DFT results

Calculations on tetragonal Ta4NiCo intermetallic in I422 (uniaxially strained by +1.5% along [001], zero transverse strain) with DFT-r2SCAN yield a lowest optical phonon frequency at Γ (imaginary shown as negative) of 63.02 cm^-1. Calculations on MoNiGe in P-6m2 with DFT-PBEsol yield a lowest optical phonon frequency at Γ (imaginary shown as negative) of 98.95 cm^-1.